titanium-doped tetragonal-phase ZrO<sub>2</sub> (P42/nmc), doping level 6.25% of cation sites, ε<sub>xx</sub> = ε<sub>yy</sub> = -3% referred to the polar phase's (001) plane, this phase's own lowest-energy orientation, one SQS realization, Zr<sub>30</sub>Ti<sub>2</sub>O<sub>64</sub> | DFT-LDA (remark: not checked against measurements) | mean optical permittivity 5.67
a-In–Ga–Zn–O with cation ratio In:Ga:Zn = 1:1:4, O atom (bonded to 4 Zn; 3.87 Å from the defect) at interstitial H (charge -1; as H on metal; nearest metals Ga at 1.6 Å, Zn at 2.6 Å, Zn at 2.9 Å, Zn at 3.0 Å and Zn at 3.0 Å) | HSE06 on r²SCAN geometries (remark: such values missed their lab check; a learned potential made the glass; usually not the lowest form at this charge) | quadrupole coupling C_Q of ¹⁷O 3.99 MHz
a-InSiZnO_x (In:Si:Zn = 3:1:2) | DFT (r2SCAN) (remark: a learned potential made the glass; not checked against measurements; sensitive to soft modes) | ionic part of the static dielectric constant 9.7
HfO<sub>2</sub> (Pca2<sub>1</sub>), V<sub>Hf</sub> defect, total magnetic moment 0 μB for q = -2 and 1 μB for q = -3, metastable configuration at q = -2 | HISS + one-dimensional multiphonon theory with HSE06 coupling (remark: a lower electronic state was found; one charge is never the lowest (negative U); the carrier changes its orbital on the way; one vibration describes it poorly; other routes probably dominate; such values missed their lab check badly, and real capture can be far faster) | direct multiphonon capture cross-section at 300 K (hole capture at charge -3) 1.5e-18 cm²
*CH<sub>3</sub>CH<sub>2</sub>CHC → *CH<sub>3</sub>CHCHC + *H over Rh(211) | optB88-vdW//rev-vdW-DF2 (remark: not checked against measurements) | reaction energy (each species adsorbed separately) -0.38 eV
isolated Ni adatom on an unsupported 1T-ZrS<sub>2</sub> monolayer | rev-vdW-DF2 (remark: not checked against measurements) | binding energy of the free neutral atom to the sheet (positive if bound) 4.72 eV
a-InGaZnO<sub>4</sub> at a low density of 5.24 g/cm³, In atom (neighbours O at 2.02, 2.07, 2.11 and 2.17 Å; nearest metal Zn at 3.25 Å; 4.5 Å from the defect) at an O vacancy (charge +1; the missing O was bonded to 1 Ga and 3 Zn; nearest metals Ga at 1.8 Å, Zn at 2.5 Å, Zn at 2.5 Å, Zn at 2.7 Å and Zn at 3.7 Å) | LAK on r²SCAN geometries (remark: not checked against measurements; a learned potential made the glass; the isotropic part lacks core polarization; this form is never the stable one in HSE06) | isotropic ¹¹⁵In hyperfine coupling 44.3 MHz | principal ¹¹⁵In hyperfine value (smallest in size) 43.0 MHz | principal ¹¹⁵In hyperfine value (middle in size) 43.5 MHz | principal ¹¹⁵In hyperfine value (largest in size) 46.3 MHz
clean Ga-adatom GaN(0001)-(2×2) surface, reaction PH3(g) → PH2* + H* (dissociative adsorption; PH2 goes to the Ga rest atom and H to the Ga adatom) at an adatom and the nearest rest atom (bare Ga and bare Ga), 1.05 nm² simulation cell | HSE06-D3(BJ)//r²SCAN+rVV10 (remark: not checked against measurements) | adsorption energy before reaction (negative if bound) -1.45 eV | reaction energy (from the separated reactants to the product) -1.83 eV
Si, (Ge<sub>Si</sub>–N<sub>i</sub>) defect complex, defect charge +1, Cs point symmetry | DFT (r2SCAN) | bond length N-Si (the shortest at the defect, 64-site cell, one k-point) 1.696 Å | net spin moment 0 μB
clean anatase TiO<sub>2</sub>(101) surface, ordered monolayer of the phosphonic acid C12H11O3P (R-PO(OH)2 → RPO3H* + H*, R = biphenyl-4-yl, H* on a surface anion), molecular coverage 2.58 nm⁻², 1 per periodic cell | rev-vdW-DF2 | mean number of bonds to the surface 2 per molecule | mean bond length from the molecule's O to the surface's Ti 2.03 Å
freestanding (100)-oriented Hf<sub>0.5</sub>Zr<sub>0.5</sub>O<sub>2</sub> thin film 6 cation layers thick, cut from the ferroelectric orthorhombic Pca2_1 phase, polarized along c, alternating planes of hafnium and zirconium, 1 oxygen per 26 Å² of each face exchanged for 2 chlorine apiece | r²SCAN+rVV10 (remark: not checked against measurements) | mean bond length of Cl bound to 1 cation (at the polarization's positive face) 2.38 Å | mean Bader charge of Cl bound to 1 cation (at the polarization's positive face) -0.62 e | mean bond length of Cl bound to 2 cations (at the polarization's positive face) 2.56 Å | mean Bader charge of Cl bound to 2 cations (at the polarization's positive face) -0.65 e | mean bond length of O bound to 2 cations (at the polarization's positive face) 1.92 Å | mean Bader charge of O bound to 2 cations (at the polarization's positive face) -1.18 e
amorphous Si<sub>3</sub>N<sub>4</sub> slab bearing 4.3 NH<sub>2</sub> and 4.3 NH per square nanometer of surface, etch step (*N)2SiF2 + HF(g) → (*N)SiF3 + *NH (HF breaking the Si-N back bond; once the site has reacted with 1 HF), Si site with initial bond lengths Si-F 1.59, 1.61 Å and Si-N 1.73, 1.75 Å, breaking the 1.73 Å bond, 1.16 nm² cell | HSE06-D3(BJ)//r²SCAN+rVV10 with a CCSD(T) cluster correction (remark: r2SCAN+rVV10 missed its lab check on barriers; its edge-sharing tetrahedra may be unusually reactive; one patch of a glass that a learned potential made; one site of one small amorphous model; the surface is metastable, as it has a lower form) | activation barrier (from the adsorbed state) 1.38 eV | transition-state energy (relative to the separated reactants) 1.03 eV | reverse barrier 1.13 eV